Task: estimate the GGA-PBEsol result for Ca2 Pd3 [P4/mbm].
Answer: E_form -0.57 eV/atom

Q: What does r²SCAN give for Ge2 Ni2 Pd1 [Pm]?
A: The E_form is -0.28 eV/atom.

Task: estimate the GGA-PBEsol result for AgAuSn8 [C222].
Answer: E_form -0.08 eV/atom

Q: What does GGA-PBEsol give for Ac3 Cs4 Te8 Y1 [C2/m]?
A: The E_form is -1.44 eV/atom.

Task: estimate the HSE06+D3(BJ) result for As2 Cu1 Se1 [P3m1] (remark: doubtful: it includes the strain energy of another functional's geometry).
Answer: E_form 0.02 eV/atom

Task: estimate the r²SCAN+D3(BJ) result for S1 Se9 Sn3 Ti2 [Cm] (remark: doubtful: it includes the strain energy of another functional's geometry).
Answer: E_form -0.72 eV/atom

Task: estimate the r²SCAN+D3(BJ)-ATM result for a sheet of Hf3 Pt1 S4 Te4 [P2/m] (1L nanosheet).
Answer: E_form -0.97 eV/atom

Q: What does PET-OMat-S (machine-learned potential) give for As2 Ba4 Cs3 Rb1 Sb2 [I4mm]?
A: The E_form is -0.74 eV/atom.

Q: What does HSE give for a sheet of Bi1 Sb1 Sn1 Te4 [P2/m] (1L nanosheet) (remark: doubtful: it includes the strain energy of another functional's geometry)?
A: The E_form is -0.21 eV/atom.

Q: What does PET-OMAD-S+D3(BJ) (machine-learned potential) give for Al4 As1 P1 Sb2 [P3m1]?
A: The E_form is -0.18 eV/atom.

Task: estimate the HSE result for Li2BrI [I-42d].
Answer: E_form -1.58 eV/atom

Task: estimate the GGA-PBEsol result for Al2 Ga2 S2 Se3 Te1 [P1].
Answer: E_form -0.67 eV/atom

Task: estimate the GGA-PBEsol result for Ag1 Al1 Y1 [P-62m].
Answer: E_form -0.46 eV/atom

Task: estimate the vdW-DF2 result for Co1 Fe5 Pt4 [Pmmm] (remark: doubtful: it includes the strain energy of another functional's geometry).
Answer: E_form -0.01 eV/atom

Task: estimate the r²SCAN result for Al1 Bi2 O6 Sc1 [R3] (remark: doubtful: it includes the strain energy of another functional's geometry).
Answer: E_form -2.45 eV/atom

Task: estimate the r²SCAN result for Cu4 Pd1 Pt5 [P4/mmm].
Answer: E_form -0.13 eV/atom

Task: estimate the HSE result for I1 O6 Pt1 Rb1 [P312].
Answer: E_form -0.67 eV/atom

Task: estimate the r²SCAN result for ZrTaAlC [Imm2].
Answer: E_form -0.70 eV/atom

Task: estimate the r²SCAN result for Al5 Ta1 Zn2 [C2/m].
Answer: E_form -0.09 eV/atom

Q: What does PET-MAD-S 1.6 (machine-learned potential) give for Ba5 Sr4 [I4/mmm]?
A: The E_form is 0.00 eV/atom.

Q: What does BEEF-vdW give for Ca3 Cd2 Zn2 [Immm]?
A: The E_form is -0.29 eV/atom.

Task: estimate the r²SCAN result for Sn2 Sr1 Te3 [Pmc21].
Answer: E_form -0.78 eV/atom

Q: What does PET-MAD-S 1.6 (machine-learned potential) give for Al2 Cu2 Pt3 [R3m]?
A: The E_form is -0.35 eV/atom.

Q: What does r²SCAN give for Ag1 Ga2 Li1 S4 [I-4]?
A: The E_form is -0.94 eV/atom.